1. BaZrAs2O8 (P-3): DFT-PBEsol calculated band gap 3.95 eV
2. TaMo (Cmmm): DFT (r2SCAN) density of states within about 0.2 eV of the Fermi level 0.710 states/eV per atom, mean Fermi velocity 6.727 10⁵ m/s, shear modulus (Hill average) 79.30 GPa, Young's modulus (Hill average) 214.0 GPa, Poisson's ratio (Hill average) 0.349, longitudinal speed of sound in a polycrystal 4.993 km/s
3. Ga7As6Sb (R3m, #160): DFT-PBEsol elastic constant C44 35.62 GPa, Poisson's ratio (Hill average) 0.251, Vickers hardness (empirical estimate) 5.909 GPa, longitudinal speed of sound in a polycrystal 4.688 km/s, transverse speed of sound in a polycrystal 2.705 km/s, elastic Debye temperature 312.2 K
4. IrPd3 (Pm-3m, #221): SevenNet-0 (machine-learned potential) volume 15.2 Å³/atom